Cd1 S1 Se2 Zn2 (I-4m2); GGA-PBEsol; calculated direct gap E_g,dir 1.014 eV
Cl6 Li2 Re1 (R-3); rVV10 (remark: doubtful); conduction-band effective mass 2.40 m_0